{"compound": "W5Si3", "space_group": "I4/mcm", "system": "+0.8% biaxial strain in the (110) plane", "method": "DFT-PBEsol", "density of states within about 0.4 eV of the Fermi energy [states/eV per atom]": 0.582, "E_strain [meV atom⁻¹]": 2.978, "mean in-plane stress σ∥ (positive = tensile) [GPa]": 3.988}
{"compound": "Ni8IrCoNb2", "space_group": "P-4m2, tetragonal", "system": "uniaxially strained by +0.8% along [100]", "method": "optPBE-vdW", "density of states within about 0.4 eV of the Fermi energy [states/eV per atom]": 1.054, "spin polarisation near the Fermi level [%]": -25.06, "largest atomic spin magnetic moment [μ_B]": 1.433}
{"compound": "Ni3Mn2Ge", "space_group": "P63/mmc, hexagonal", "method": "DFT-HSE06", "density of states within about 0.4 eV of the Fermi energy [states/eV per atom]": 0.330, "spin polarisation near the Fermi level [%]": -1.37, "largest atomic spin magnetic moment [μ_B]": 4.286}
{"compound": "ZnCo3Mn5Nb3", "space_group": "P3m1, trigonal", "method": "optB86b-vdW", "density of states within about 0.4 eV of the Fermi energy [states/eV per atom]": 1.294, "spin polarisation near the Fermi level [%]": -5.47, "largest atomic spin magnetic moment [μ_B]": 1.478}
{"compound": "Au8Cd3", "space_group": "C2/m", "method": "TM", "density of states within about 0.4 eV of the Fermi energy [states/eV per atom]": 0.285}
{"compound": "Ru6Al5Pb", "space_group": "Cmmm", "method": "mBEEF", "density of states within about 0.4 eV of the Fermi energy [states/eV per atom]": 0.709}
{"compound": "ZrO5", "space_group": "Cmcm, orthorhombic", "method": "r2SCAN+D3(BJ)", "density of states within about 0.4 eV of the Fermi energy [states/eV per atom]": 0.761}
{"compound": "Al2ZnB6", "space_group": "P6/mmm, hexagonal", "system": "P6/mmm atomic arrangement with 50% mixed pairs", "method": "DFT-r2SCAN", "density of states within about 0.4 eV of the Fermi energy [states/eV per atom]": 0.098}
{"compound": "Bi2Cu4CoAu5", "space_group": "Cm, monoclinic", "system": "constrained to the Ni5CoCu4Bi2 lattice", "method": "DFT-PBEsol", "density of states within about 0.4 eV of the Fermi energy [states/eV per atom]": 0.501, "spin polarisation near the Fermi level [%]": -26.94, "largest atomic spin magnetic moment [μ_B]": 0.668}
{"compound": "ZrTaSn2S8", "space_group": "P2/m", "system": "on the lattice of ZrTaSn2Se8", "method": "HSE06+D3(BJ)", "density of states within about 0.4 eV of the Fermi energy [states/eV per atom]": 0.149}
{"compound": "Co2O3", "space_group": "Ia-3", "system": "on the lattice of Mn2O3", "method": "LAK", "density of states within about 0.4 eV of the Fermi energy [states/eV per atom]": 0.468, "spin polarisation near the Fermi level [%]": -21.98, "largest atomic spin magnetic moment [μ_B]": 2.912}
{"compound": "Co6Hf3B3Si2Ge", "space_group": "Fmm2, orthorhombic", "method": "DFT-HSE06", "density of states within about 0.4 eV of the Fermi energy [states/eV per atom]": 0.266}